Calculated properties

formula  system  theory  remark  result
LiF(100)  ligand transfer F* + SiI(CH3)3 → I* + SiF(CH3)3, which hands I to a top Li atom (originally bonded to 5 F), 1.18 nm² slab cell  HSE06-D3(BJ)//r²SCAN+rVV10  r2SCAN+rVV10 missed its lab check on barriers  activation barrier (from the adsorbed state) 1.33 eV; transition-state energy (relative to the separated reactants) 0.68 eV; reverse barrier (from the adsorbed products) 0.95 eV
InGaZnO<sub>4</sub> (amorphous, clean surface)  etch step F2(g) → F (on 1 O) + F (on 2 Zn) (F2 breaking its F-F bond), A<sub>cell</sub> = 1.16 nm²  RPBE//r²SCAN+rVV10  not checked against measurements; one patch of a glass that a learned potential made  adsorption energy before reaction (negative if bound) 0.25 eV